| crystal | case | method | atoms-in-molecules (AIM) charge on Ir in the ground state [e] | Bader charge of Ir with the core hole (hole charge included) [e] |
|---|---|---|---|---|
| adsorbate-free Ir (111) facet | surface Ir atom (bonded to 9 Ir, and to N of the adsorbate; 0.1 Å above the adsorbate-free surface's top heavy atom) beside intact adsorbed HNEt2, θ = 0.98 nm⁻² | r2SCAN on r2SCAN+rVV10 geometries | 0.11 | -0.05 |